Computed values

Within hybrid DFT (HSE06), interstitial O in amorphous Ga-Zn oxide (Ga:Zn = 1:1) (at a site where it rests at charge 0 as a peroxide ion, with O bonded to Zn at 2.10 Å, Ga at 2.25 Å, Ga at 2.27 Å, Zn at 2.34 Å, and O bonded to Zn at 1.98 Å, Zn at 2.06 Å, Zn at 2.06 Å, Fermi level at the conduction band minimum, against ½O2) (remark: a learned potential made the glass; not checked against measurements, and a related check on crystals missed; one site in one model) is found to have a charged-state formation energy (q = 0) of 1.27 eV and a charged-state formation energy (q = -2) of -1.75 eV.
Within ωB97X-D3(BJ), the reactant complex of the gas-phase reaction MoO2Br2 + Si(OSiH3)3 → MoO2Br + SiBr(OSiH3)3 (doublet; second reactant: a molecular model of an E′ centre, which is a threefold Si with an unpaired electron; surface modeled: silica) is found to have a scissile Mo–Br bond distance of 2.41 angstrom, a Mo–Br Mayer BO (bond cleaved in the reaction) of 1.05, a Si-Br bond distance (bond that forms during the reaction) of 4.09 angstrom and a silicon-bromine bond order from Mayer analysis for the bond that the reaction forms of 0.00.
polar orthorhombic (Pca21) Hf0.5Zr0.5O2 with Sc on 6.25% of the cation sites and compensating vacancies on 1.56% of the O sites ((001) film at -1% biaxial strain, one quasi-random Hf15Zr15Sc2O63 cell, uniform polarization reversal with oxygen crossing the cation planes, through Pbcm) was studied in r2SCAN+rVV10 (remark: not checked against measurements), where its polarization switching barrier equals 148.1 meV per formula unit, its relative energy of the reversed state (initial state = 0, dopants not redistributed) equals 2.5 meV per formula unit and its ½ΔP on switching, c-axis component equals 66.3 μC/cm2.
Within r2SCAN+rVV10, (Ga, F) co-substituted perovskite BaTiO3 (1 Ga on Ti sites and 1 F on O sites per 8 formula units) (lowest-energy configuration found, zero stress, space group Cm, pseudocubic axes with a ≤ b ≤ c) (remark: not checked against measurements; the cell is polar, so this may be a frozen ferroelectric's response; includes local shifts around the defects) is found to have an ionic polarization P_ion (nominal charges) of 19.1 μC/cm2.
Within rev-vdW-DF2//r2SCAN+rVV10, the removal of one surface atom as SiF4(g) on F-terminated α-cristobalite SiO2(101) surface (4.9 F/nm²) after replacement of 1.2 O atoms per nm² with 2 F each (simulation cell with a 1.63 nm² cross-section parallel to the surface) (remark: not checked against measurements; an upper bound) is found to have a minimum removal energy over the sites sampled, any ligands coming from the surface of 1.99 eV.
Within ωB97M-V//r2SCAN+rVV10 with a CCSD(T) cluster correction, the reaction AlCH3(g) + H* → AlH(CH3)* (insertion in a surface bond) at a surface Si atom at a step's edge on 4H-SiC(000-1) with bilayer steps and an adsorbed H layer (cell cross-section 2.62 nm² parallel to the surface) (remark: not checked against measurements) is found to have an E_a from the adsorbed state of 1.44 eV, a relative energy of the transition state (zero = separated reactants) of 1.02 eV and a reverse barrier of 2.14 eV.
Within ωB97X-D3(BJ), gaseous SiH2F⁻ (singlet, anion of: fluorosilyl radical) is found to have a vibrational wavenumber in the harmonic approximation (mode 1 out of 6, lowest first) of 662 1/cm, a vibrational wavenumber in the harmonic approximation (mode 2 out of 6, lowest first) of 754 1/cm, a vibrational wavenumber in the harmonic approximation (mode 3 out of 6, lowest first) of 817 1/cm, a vibrational wavenumber in the harmonic approximation (mode 4 out of 6, lowest first) of 971 1/cm, a vibrational wavenumber in the harmonic approximation (mode 5 out of 6, lowest first) of 1858 1/cm and a vibrational wavenumber in the harmonic approximation (mode 6 out of 6, lowest first) of 1876 1/cm.
A surface Hf atom (bonded to 6 O; 0.9 Å below the adsorbate-free surface's top heavy atom) beside reacted SiMe3Cl (split into C3H9Si (on O) and Cl (on Hf)) on pristine (001) facet of m-HfO2 (coverage = 0.95/nm2) was studied in r2SCAN ΔSCF on r2SCAN+rVV10 geometries (remark: its lab check passed, but had no case like this; the surface is metastable, as it has a lower form; other products may be lower; less sure for a transition metal in a compound), where its Hf 4f7/2 chemical shift referenced to the substrate's own Hf 4f7/2 line equals 0.01 eV, its ΔBE_initial(Hf 4f7/2) vs. substrate peak equals -0.10 eV and its final-state (screening) contribution to the Hf 4f7/2 binding energy shift from the substrate line equals 0.11 eV.
Within LAK ΔSCF on r2SCAN geometries, a Ga atom (neighbours O at 1.82, 1.83 and 1.84 Å; H at 1.60 Å; nearest metal Ga at 2.84 Å; 1.6 Å from the defect) at an O vacancy holding one H (charge -1; as H on metal; the missing O was bonded to 1 Ga and 2 Zn; nearest metals Zn at 1.9 Å, Ga at 2.0 Å, Zn at 2.1 Å, Ga at 2.6 Å and Zn at 2.9 Å) in InGaZnO4 in the amorphous state (remark: not checked against measurements; a learned potential made the glass; metals trap two of the electrons, and in HSE06 such forms are almost never as stable as charge +1; includes a lasting rearrangement of the glass; without the cell's charged background, about 0.2 eV higher per unit of positive charge) is found to have a ΔE_B(Ga 2p) with respect to the pristine-film Ga average of -0.10 eV.
Within HSE06-D3(BJ)//r2SCAN+rVV10, the reaction N2H4(g) → NH2* + NH2* (dissociative adsorption; NH2 goes to the Ga rest atom and NH2 to the Ga adatom) at an adatom and the nearest rest atom (bare Ga and bare Ga) on clean GaN(0001)-(2×2) with Ga adatoms (cell cross-section 1.05 nm² parallel to the surface) (remark: r2SCAN+rVV10 missed its lab check on barriers) is found to have an E_a from the adsorbed state of 1.50 eV, a relative energy of the transition state (zero = separated reactants) of -0.40 eV and a reverse barrier of 3.46 eV.
RuO4 adsorbed on bare amorphous Al2O3 surface (cell footprint 1.11 nm²) was studied in transition-state theory on optB88-vdW//r2SCAN+rVV10 (remark: not checked against measurements; one patch of a glass that a learned potential made), where its k_B T² d ln k_des/dT for molecular desorption at 250 °C equals 1.34 eV, its log10 k_des (k_des in s⁻¹) for desorption of the intact molecule at 150 °C equals 1.5, its log10 k_des (k_des in s⁻¹) for desorption of the intact molecule at 250 °C equals 4.6, its log10 k_des (k_des in s⁻¹) for desorption of the intact molecule at 350 °C equals 6.7 and its log10 k_des (k_des in s⁻¹) for desorption of the intact molecule at 450 °C equals 8.1.
Within r2SCAN+rVV10//rev-vdW-DF2, the reaction MoH2Cp2* → MoHCp2* + H* on Si-terminated tetragonal MoSi2(112) precovered with 15.7 Si per nm² (1.65 nm² of surface per periodic cell) (remark: the same calculation in rev-vdW-DF2 missed its lab check on clean surfaces' barriers; the barrier may be far too high, as the path may not begin at the reactant's lowest pose; the search may have missed a lower arrangement of the layer; the layer is metastable; the clean surface was searched harder than the layer; the clean surface's value is doubtful) is found to have an E_TS(covered) − E_TS(clean), both relative to the gas phase of 0.27 eV.
the scission of the germanium–oxygen bond in GeF3-OSiH3 (a molecular model for the oxide of SiGe) by HCl in water (3 extra explicit H2O, [preassociated etchant] = 1 M, associative mechanism) was studied in LC-ωPBE-D3(BJ)/SMD//B3LYP-D4 (remark: this method missed its lab check), where its G_rel of the reactant complex (RC) at 25 °C, with the infinitely separated reactants set to zero equals 36.3 kJ/mol, its G_rel of the 1st intermediate (adduct, T = 25 °C, referenced to separated reactants) equals -23.3 kJ/mol, its Gibbs free energy of TS2 (Ge–O bond formation with H transfer) relative to the separated reactants at 25 °C equals -13.7 kJ/mol, its Gibbs free energy change from the separated reactants to the second intermediate, an adduct, at 25 °C equals -29.2 kJ/mol, its Gibbs free energy change for forming the third intermediate (adduct) from the isolated reactants at 25 °C equals -37.2 kJ/mol and its free energy of the adduct INT4 relative to the isolated reactants at 25 °C equals -12.5 kJ/mol.
Within PBEsol on r2SCAN+rVV10 geometries, (Y, Al) co-substituted perovskite CaTiO3 (3 Y on Ca sites and 3 Al on Ti sites per 8 formula units) (P1, one SQS, σ_ij = 0, pseudocubic frame with a ≤ b ≤ c) (remark: not checked against measurements) is found to have an a-axis Born effective charge averaged over the Ca atoms of 2.45 e, an average Born effective charge of Ca along the b axis of 2.50 e, an average Born effective charge of Ca along the c axis of 2.57 e, an a-axis Born effective charge averaged over the Y atoms of 3.79 e, an average Born effective charge of Y along the b axis of 3.93 e and an average Born effective charge of Y along the c axis of 3.83 e.
the aqueous cleavage of the Si-O bond of Si(OH)3-OTi(OH)3 (a cluster model of a silicate of Ti) by HF with H3O⁺ (3 further explicit waters, etchant at 1 mol/L, its parts already together, associative path) was studied in r2SCAN-D4/SMD//B3LYP-D4 (remark: this method missed its lab check; includes the metal's uptake of water; the metal may hold too few waters; forms with a further bridge, which can be much lower, were left out), where its G_rel of the reactant complex (RC) at 25 °C, with the infinitely separated reactants set to zero equals 0.2 kJ/mol, its Gibbs free energy of the first transition state (Si-F bond formation) relative to the separated reactants at 25 °C equals 37.5 kJ/mol, its G_rel of the 1st intermediate (adduct, T = 25 °C, referenced to separated reactants) equals 10.7 kJ/mol, its TS2 free energy referenced to the free reactants (H-transfer step, T = 25 °C) equals 10.7 kJ/mol, its Gibbs free energy change from the separated reactants to the second intermediate, an adduct, at 25 °C equals 5.7 kJ/mol and its G(TS3, H transfer) − G(isolated reactants) at 25 °C equals 31.3 kJ/mol.
the aqueous cleavage of the Ge-Si bond of GeH2(OH)-SiH3 (a cluster model of SiGe) by F⁻ (3 further explicit waters, etchant at 1 mol/L, associative path) was studied in ωB97M-V/SMD//B3LYP-D4 (remark: this method missed its lab check; no saddle was found, so a constrained structure stands in for it), where its Gibbs free energy of the first transition state (Ge-F bond formation) relative to the separated reactants at 25 °C equals 64.7 kJ/mol and its G(TS2) − G(separated reactants) for the Ge–Si bond-breaking step at 25 °C equals 134.8 kJ/mol.
Ge substituting for one Ti atom at a depth of 4.2 Å in Al-terminated γ-TiAl(110) (indices in the basis of the four-atom cell's lattice vectors) was studied in rev-vdW-DF2, where its Δz of Ge from the topmost clean-surface atoms (positive outward) equals -4.16 angstrom, its off-center displacement of Ge equals 0.00 angstrom, its distance from the germanium atom to its nearest titanium neighbor equals 2.63 angstrom, its distance from the germanium atom to its nearest aluminum neighbor equals 2.87 angstrom, its QTAIM charge of Ge equals -1.22 e and its largest shift in a host atom's position equals 0.20 angstrom.
the gas-phase dissociative electron attachment e⁻ + V(OMe)4 → V(OMe)3⁻ + OCH3 was studied in PBE0-D3(BJ)//ωB97X-D3(BJ) (remark: not checked against measurements), where its E_th (thermochemical, 0 K) equals 2.60 eV.
Ir5 cluster on Rh(111) (lowest-energy flat-lying configuration) was studied in DFT (PBEsol), where its shortest Ir-Ir distance in the cluster equals 2.52 angstrom, its shortest distance to a surface Rh atom equals 2.52 angstrom, its sum of the Bader charges of the cluster atoms equals -0.29 e, its cluster-projected net spin moment, Hirshfeld scheme equals 0.0 μ_B and its adhesion energy of the cluster to the support, without cluster relaxation energy (positive = attractive) equals 15.37 eV.
the Al + Br system (two neutral atoms in free space) (lowest state found, impact parameter b = 0, vs. E_cm) was studied in scalar-relativistic MP2 (remark: not checked against measurements), where its closest-approach distance at 1 eV equals 1.663 angstrom, its closest-approach distance at 3 eV equals 1.602 angstrom, its closest-approach distance at 10 eV equals 1.461 angstrom, its closest-approach distance at 30 eV equals 1.252 angstrom, its closest-approach distance at 100 eV equals 0.954 angstrom and its closest-approach distance at 300 eV equals 0.709 angstrom.
the gas-phase dissociative ionization e⁻ + MoOCl(OH) → MoOCl⁺ + OH + 2 e⁻ was studied in ωB97M-V//ωB97X-D3(BJ) (remark: not checked against measurements), where its E_th (thermochemical, 0 K) equals 12.83 eV.
the reaction CH2* → CH* + H* on Si-terminated Mo3Si(110) was studied in rev-vdW-DF2 (remark: this method missed its lab check), where its activation energy from the adsorbed reactant equals 0.49 eV.
Within B3LYP-D4/C-PCM, the intermediate in the aqueous cleavage of the Ge-N bond of Ge(OH)3-NH2 (a cluster model of the oxidised surface of a nitride of Ge) by HF (3 further explicit waters, etchant at 1 mol/L, associative path; at this point: adduct) is found to have an internuclear distance of the scissile Ge–N bond to the leaving group of 2.014 angstrom, an interatomic distance between Ge and F in the new bond of 1.861 angstrom and an angle of the new bond relative to the bond to the leaving group of 180 deg.
Within transition-state theory on r2SCAN+rVV10, the reaction Si(OH)(OtBu)3 → Si(OH)(OtBu)2* + OtBu* (Si(OH)(OtBu)3 = tris(tert-butoxy)(hydroxy)silane) on bare W(110) surface (1.13 nm² supercell, gas pressure 10 Pa) (remark: this method missed its lab check on sticking probabilities; crowded by its periodic images; the adsorbed molecule has a nearly broken bond; with estimated vibrations) is found to have an Arrhenius E_a of the reaction from the adsorbed state at 250 °C of 0.18 eV, a log10 of the first-order pre-exponential factor for reaction of the adsorbed species in s⁻¹ at 250 °C of 12.8 and a log10 of the rate constant from the adsorbed state in s⁻¹ at 250 °C of 11.1.
The C_{i} defect in baddeleyite (ZrO2) (charge state +4, C1 symmetry) was studied in HSE06 at r2SCAN's lattice (remark: the structure may be metastable in r2SCAN), where its average distance between the defect C atom and 3 neighboring O atoms equals 1.277 angstrom.
Within DFT-LDA, rutile TiO2 with 2 Ti replaced by Al and 1 oxygen vacancy in a supercell of 16 formula units (most stable configuration found, (110)-oriented film coherently strained on SnO2, P1 symmetry, ideal rutile axes with a ≤ b) (remark: the same calculation in r2SCAN+rVV10 missed its lab check; the rutile cell can't hold a distortion that may lower it; for one orientation of the dopants; the cell is polar, so this may be a frozen ferroelectric's response; r2SCAN+rVV10 missed a lab check of how strain shifts anatase's soft mode; undoped rutile TiO2 comes out much too soft) is found to have a soft phonon frequency for polarization along a of 73 1/cm, a soft-mode frequency (E ∥ b) of 73 1/cm, a soft phonon frequency for polarization along c of 30 1/cm, a fractional soft-mode contribution to ε_ion along a of 0.16, a relative contribution of the soft mode to the lattice dielectric constant along b of 0.25 and a fractional soft-mode contribution to ε_ion along c of 0.27.
Within dielectric-dependent range-separated hybrid r2SCAN, a single Li atom adsorbed on a suspended 2H-MoTe2 monolayer (remark: the defect holds the carrier little better than the perfect sheet does; such values missed their lab check) is found to have a trap level E_t − E_v (0/-) of 1.87 eV, a trap depth E_c − E_t (0/-) of 0.04 eV and a defect level ε(0/-1) with respect to the vacuum level of -3.53 eV.
[AsO2(HO2)2(OH)]²⁻ dissolved in water (trigonal bipyramidal, singlet, ligand bound by 2 O, protonated at O ×2; ligand, in any protonation state: peroxide) was studied in B3LYP-D4/C-PCM with no outer waters, where its highest vibrational wavenumber in the harmonic approximation equals 3752 1/cm.
P42/nmc ZrO2 containing 6.25 cation% Y, 3.12 cation% Ge and compensating vacancies on 1.56% of O sites (stress-free, Zr29Y2GeO63 SQS supercell, one configuration) was studied in HSE06 on r2SCAN+rVV10 geometries (remark: not checked against measurements), where its computed bandgap (counting any defect levels) equals 5.7 eV.
Within B2GP-PLYP-D3(BJ)//ωB97X-D3(BJ), the gas-phase dissociative ionization e⁻ + InMe2(OCH2CF3) → InMe(OCH2CF3) + CH3⁺ + 2 e⁻ (remark: not checked against measurements) is found to have an E_th (thermochemical, 0 K) of 12.39 eV.
hydrogen interstitial (H_i) in a-In-Ga-Zn-O with In:Ga:Zn = 5:1:3 (168-atom cell, configuration 5, Fermi energy at the conduction band edge, ½H2 reference) was studied in hybrid DFT (HSE06) (remark: a learned potential made the glass; not checked against measurements; the trap may ionise in a larger cell), where its energy of formation at the most favourable site as a hydroxyl group with two neighbouring trapped electrons (charge -1) equals 0.37 eV.
the Ge + Rb system (two neutral atoms in free space) (lowest state found, impact parameter b = 0, vs. E_cm) was studied in scalar-relativistic CCSD(T) (remark: not checked against measurements), where its closest-approach distance at 1 eV equals 2.293 angstrom, its closest-approach distance at 3 eV equals 2.066 angstrom, its closest-approach distance at 10 eV equals 1.720 angstrom, its closest-approach distance at 30 eV equals 1.414 angstrom, its closest-approach distance at 100 eV equals 1.095 angstrom and its closest-approach distance at 300 eV equals 0.833 angstrom.